We ran HISS on the (110) facet of K2MnHgCl6 [No. 2] (7.2 Å film) (remark: not the ground state) and found that its maximum atom-resolved spin moment is 4.508 μ_B.